Simulation summary

* NiPd5Si3 [I-4m2, No. 119]: PET-OMat-S (machine-learned potential) shear modulus (VRH average) 35.92 GPa, E_VRH 100.0 GPa, second-order elastic constant C11 208.6 GPa, second-order elastic constant C12 123.0 GPa, second-order elastic constant C13 132.9 GPa, second-order elastic constant C33 203.0 GPa